First-principles data

Within r2SCAN, MnAl2Si (P63/mmc) (anion: Si) is found to have a ΔE_rxn for hydrolytic decomposition yielding SiH4 of -2.74 eV per H₂O.